formula	symmetry	functional	result
FeN	P63mc	DFT-r2SCAN	highest zone-centre vibrational wavenumber excluding the longitudinal-optical (LO) shift 587 cm-1
γ-SeO$_{2}$	-	r2SCAN+rVV10	highest zone-centre vibrational wavenumber excluding the longitudinal-optical (LO) shift 933 cm-1; position of the strongest Raman peak between 120 and 400 cm⁻¹ 257 cm-1; differential Raman cross-section per unit volume of the most intense peak between 120 and 400 cm⁻¹ 277.0 10⁻⁹ per cm and steradian; peak area of the strongest Raman mode in the 120–400 cm⁻¹ region normalized to the area of the entire spectrum 10 %; differential Raman cross-section per unit volume summed over all non-LO lines between 120 and 400 cm⁻¹ 1270.7 10⁻⁹ per cm and steradian
La2RhIrO6	C2/m	DFT-r2SCAN	highest zone-centre vibrational wavenumber excluding the longitudinal-optical (LO) shift 597 cm-1
KDy2CuO4	P63/mmc	r2SCAN+U	highest zone-centre vibrational wavenumber excluding the longitudinal-optical (LO) shift 723 cm-1; relative contribution of the strongest band to the total infrared intensity 68 %; band strength A of the most intense infrared absorption 3103 km/mol per formula unit; summed intensity of all IR-active modes per unit volume 36.43 km/mol per Å³; position of the strongest IR band 269 cm-1